Simulation summary

Formula & Symmetry & System & Method & d$_{min}$(Sc–N), q = 0 [Å] & Displacement of Sc from the lattice site in charge state 0 [Å] \\
\hline
BN & F-43m & Sc on the B site & HSE06 & 1.87 & 0.03 \\